| compound | system | method | remark | isotropic ⁹⁵Mo hyperfine coupling a [MHz] | axial ⁹⁵Mo hyperfine coupling b (A∥ = a + 2b) [MHz] |
|---|---|---|---|---|---|
| corundum (Al2O3) | Mo_{Al} center, charge +2, spin 1/2, about C1 symmetry, nucleus: Mo with 6 O at 1.81 to 2.02 Å, part of the defect and with the most spin | DD-PBE0 on HSE06 geometries | transition-metal guests' couplings missed their lab check; the orbital term is left out, and may be large | 99.2 | 36.6 |
| bixbyite In2O3 | nearest-neighbor Mo_{In}–Ga_{In} pair, charge +2, spin 1/2, on the In site with 6 O at a mean 2.19 Å and the In site with 6 O at a mean 2.19 Å, about C1 symmetry, nucleus: Mo with 6 O at 1.82 to 2.21 Å, part of the defect and with the most spin | HSE06 | transition-metal guests' couplings missed their lab check; the orbital term is left out, and may be large | 94.8 | 35.1 |